When Tl4ScBr7 [C2/m, #12] is calculated with r²SCAN+rVV10, the computed E_gap is 2.39 eV.

When MgRhF6 [C2/m, #12] is calculated with r²SCAN+rVV10, the computed E_gap is 0.48 eV.

When a randomly mixed alloy of AlN1−xAsx (x = 0.033) [P6_3mc, #186] is calculated with DFT-HSE06, the computed E_gap is 4.29 eV.

When a randomly mixed alloy of GaxIn1−xSb (x = 0.756) [F-43m, #216] is calculated with DFT-HSE06, the computed E_gap is 0.66 eV.